Simulation summary

K2CdSbH (P21/m), 121Sb Mössbauer spectrum | r2SCAN+rVV10 | isomer shift against InSb (Sb): 0.98 mm/s | quadrupole coupling (Sb): -4.05 mm/s | field gradient Vzz (Sb): 9.24 ×10²¹ V/m² | field gradient's asymmetry (Sb): 0.78
Ti5Si2Sb (I4/mcm), 121Sb Mössbauer spectrum | DFT (r2SCAN) | isomer shift against InSb (Sb): 2.40 mm/s | quadrupole coupling (Sb): -3.41 mm/s | field gradient Vzz (Sb): 7.77 ×10²¹ V/m² | field gradient's asymmetry (Sb): 0.00
orthorhombic GaPb$_2$S$_5$Sb (#36), 121Sb Mössbauer spectrum | DFT (r2SCAN) | isomer shift against InSb (Sb): -6.92 mm/s | quadrupole coupling (Sb): 7.28 mm/s | field gradient Vzz (Sb): -16.6 ×10²¹ V/m² | field gradient's asymmetry (Sb): 0.08
tetragonal Pd$_{12}$SbY$_3$ (#123), 121Sb Mössbauer spectrum | DFT (r2SCAN) | isomer shift against InSb (Sb): 0.45 mm/s | quadrupole coupling (Sb): -0.08 mm/s
Ca4SbAs2 (I-42d), 121Sb Mössbauer spectrum | r2SCAN+rVV10 | isomer shift against InSb (Sb): 1.02 mm/s | quadrupole coupling (Sb): -2.79 mm/s | field gradient Vzz (Sb): 6.37 ×10²¹ V/m² | field gradient's asymmetry (Sb): 0.00
monoclinic FrPbSb (#12), 121Sb Mössbauer spectrum | r2SCAN+rVV10 | isomer shift against InSb (Sb): -0.45 mm/s | quadrupole coupling (Sb): 6.28 mm/s | field gradient Vzz (Sb): -14.3 ×10²¹ V/m² | field gradient's asymmetry (Sb): 0.12
cubic CrRu$_2$Sb (#225), 121Sb Mössbauer spectrum | DFT (r2SCAN) | isomer shift against InSb (Sb): 3.60 mm/s | quadrupole coupling (Sb): -1.16 mm/s | field gradient Vzz (Sb): 2.65 ×10²¹ V/m² | field gradient's asymmetry (Sb): 0.00
AgIn2SbO6 (R3), 121Sb Mössbauer spectrum | DFT (r2SCAN) | isomer shift against InSb (Sb): 7.44 mm/s | quadrupole coupling (Sb): -0.72 mm/s | field gradient Vzz (Sb): 1.65 ×10²¹ V/m² | field gradient's asymmetry (Sb): 0.00
Cs2SrInSb2 (Ibam), 121Sb Mössbauer spectrum | r2SCAN+rVV10 | isomer shift against InSb (Sb): 0.39 mm/s | quadrupole coupling (Sb): 9.83 mm/s | field gradient Vzz (Sb): -22.4 ×10²¹ V/m² | field gradient's asymmetry (Sb): 0.89
rhombohedral Co$_2$Sb$_3$ (#167), 121Sb Mössbauer spectrum | DFT (r2SCAN) | isomer shift against InSb (Sb): -0.07 mm/s | quadrupole coupling (Sb): -11.32 mm/s | field gradient Vzz (Sb): 25.8 ×10²¹ V/m² | field gradient's asymmetry (Sb): 0.16
monoclinic Sb(SO$_4$)(OH)·H$_2$O (#14), 121Sb Mössbauer spectrum | r2SCAN+rVV10 | isomer shift against InSb (Sb): -8.00 mm/s | quadrupole coupling (Sb): 13.27 mm/s | field gradient Vzz (Sb): -30.3 ×10²¹ V/m² | field gradient's asymmetry (Sb): 0.10
tetragonal Bi$_2$Pd$_9$Sb (#123), 121Sb Mössbauer spectrum | DFT (r2SCAN) | isomer shift against InSb (Sb): 0.75 mm/s | quadrupole coupling (Sb): 0.35 mm/s | field gradient Vzz (Sb): -0.80 ×10²¹ V/m² | field gradient's asymmetry (Sb): 0.00
tetragonal CsNa$_2$S$_4$Sb (#121), 121Sb Mössbauer spectrum | r2SCAN+rVV10 | isomer shift against InSb (Sb): 2.89 mm/s | quadrupole coupling (Sb): -0.06 mm/s | field gradient Vzz (Sb): 0.148 ×10²¹ V/m² | field gradient's asymmetry (Sb): 0.00
tetragonal Ba$_4$Sb$_4$Si (#137), 121Sb Mössbauer spectrum | r2SCAN+rVV10 | isomer shift against InSb (Sb): 0.73 mm/s | quadrupole coupling (Sb): -15.53 mm/s | field gradient Vzz (Sb): 35.4 ×10²¹ V/m² | field gradient's asymmetry (Sb): 0.27
Fr2Al2Sb2O7 (P-3m1), 121Sb Mössbauer spectrum | DFT (r2SCAN) | isomer shift against InSb (Sb): -1.18 mm/s | quadrupole coupling (Sb): 14.14 mm/s | field gradient Vzz (Sb): -32.2 ×10²¹ V/m² | field gradient's asymmetry (Sb): 0.00
orthorhombic CsMgSbTe$_3$ (#36), 121Sb Mössbauer spectrum | r2SCAN+rVV10 | isomer shift against InSb (Sb): -6.75 mm/s | quadrupole coupling (Sb): 0.72 mm/s | field gradient Vzz (Sb): -1.63 ×10²¹ V/m² | field gradient's asymmetry (Sb): 0.66
tetragonal AlAs$_2$Ni$_7$Sb$_2$ (#139), 121Sb Mössbauer spectrum | DFT (r2SCAN) | isomer shift against InSb (Sb): -0.57 mm/s | quadrupole coupling (Sb): -1.82 mm/s | field gradient Vzz (Sb): 4.14 ×10²¹ V/m² | field gradient's asymmetry (Sb): 0.00
tetragonal Ge$_2$SbY$_5$ (#140), 121Sb Mössbauer spectrum | DFT (r2SCAN) | isomer shift against InSb (Sb): 1.72 mm/s | quadrupole coupling (Sb): -0.66 mm/s | field gradient Vzz (Sb): 1.50 ×10²¹ V/m² | field gradient's asymmetry (Sb): 0.00
Cu10Zn2Sb4S13 (I-42m), 121Sb Mössbauer spectrum | DFT (r2SCAN) | isomer shift against InSb (Sb): -2.88 mm/s | quadrupole coupling (Sb): 11.46 mm/s | field gradient Vzz (Sb): -26.1 ×10²¹ V/m² | field gradient's asymmetry (Sb): 0.37
ZrTiSb (I4/mmm), 121Sb Mössbauer spectrum | DFT (r2SCAN) | isomer shift against InSb (Sb): 2.46 mm/s | quadrupole coupling (Sb): -0.53 mm/s | field gradient Vzz (Sb): 1.21 ×10²¹ V/m²
monoclinic BO$_5$SbZn (#15), 121Sb Mössbauer spectrum | DFT (r2SCAN) | isomer shift against InSb (Sb): 8.73 mm/s | quadrupole coupling (Sb): 2.54 mm/s | field gradient Vzz (Sb): -5.79 ×10²¹ V/m² | field gradient's asymmetry (Sb): 0.88
triclinic Fr$_3$H$_2$Sb (#2), 121Sb Mössbauer spectrum | r2SCAN+rVV10 | isomer shift against InSb (Sb): 0.51 mm/s | quadrupole coupling (Sb): -18.39 mm/s | field gradient Vzz (Sb): 41.9 ×10²¹ V/m² | field gradient's asymmetry (Sb): 0.07
tetragonal Ga$_2$S$_4$Sb (#126), 121Sb Mössbauer spectrum | DFT (r2SCAN) | isomer shift against InSb (Sb): -6.84 mm/s | quadrupole coupling (Sb): 17.48 mm/s | field gradient Vzz (Sb): -39.9 ×10²¹ V/m² | field gradient's asymmetry (Sb): 0.00
orthorhombic BrF$_8$Sb (#54), 121Sb Mössbauer spectrum | r2SCAN+rVV10 | isomer shift against InSb (Sb): 9.82 mm/s | quadrupole coupling (Sb): 3.14 mm/s | field gradient Vzz (Sb): -7.16 ×10²¹ V/m² | field gradient's asymmetry (Sb): 0.28
monoclinic SbSc$_2$Se$_6$Tl$_3$ (#12), 121Sb Mössbauer spectrum | r2SCAN+rVV10 | isomer shift against InSb (Sb): -7.59 mm/s | quadrupole coupling (Sb): 1.57 mm/s | field gradient Vzz (Sb): -3.58 ×10²¹ V/m² | field gradient's asymmetry (Sb): 0.16
Li2PtSb (F-43m), 121Sb Mössbauer spectrum | DFT (r2SCAN) | isomer shift against InSb (Sb): 1.92 mm/s | quadrupole coupling (Sb): 0.00 mm/s
Cs3SbSeS3 (R3c), 121Sb Mössbauer spectrum | r2SCAN+rVV10 | isomer shift against InSb (Sb): 2.57 mm/s | quadrupole coupling (Sb): 1.19 mm/s | field gradient Vzz (Sb): -2.71 ×10²¹ V/m² | field gradient's asymmetry (Sb): 0.00
monoclinic C$_3$H$_9$Cl$_4$SSb (#15), 121Sb Mössbauer spectrum | r2SCAN+rVV10 | isomer shift against InSb (Sb): -7.78 mm/s | quadrupole coupling (Sb): 7.69 mm/s | field gradient Vzz (Sb): -17.5 ×10²¹ V/m² | field gradient's asymmetry (Sb): 0.22
tetragonal LaNi$_2$SbSn (#129), 121Sb Mössbauer spectrum | DFT (r2SCAN) | isomer shift against InSb (Sb): 0.48 mm/s | quadrupole coupling (Sb): 8.26 mm/s | field gradient Vzz (Sb): -18.8 ×10²¹ V/m² | field gradient's asymmetry (Sb): 0.00
CdBiSb (P3m1), 121Sb Mössbauer spectrum | r2SCAN+rVV10 | isomer shift against InSb (Sb): -1.71 mm/s | quadrupole coupling (Sb): -1.79 mm/s | field gradient Vzz (Sb): 4.07 ×10²¹ V/m² | field gradient's asymmetry (Sb): 0.00
LuAc2SbO7 (Imma), 121Sb Mössbauer spectrum | DFT (r2SCAN) | isomer shift against InSb (Sb): 7.62 mm/s | quadrupole coupling (Sb): -5.51 mm/s | field gradient Vzz (Sb): 12.6 ×10²¹ V/m² | field gradient's asymmetry (Sb): 0.21
tetragonal Ge$_2$SbSr$_5$ (#140), 121Sb Mössbauer spectrum | DFT (r2SCAN) | isomer shift against InSb (Sb): 1.36 mm/s | quadrupole coupling (Sb): -2.09 mm/s | field gradient Vzz (Sb): 4.76 ×10²¹ V/m² | field gradient's asymmetry (Sb): 0.00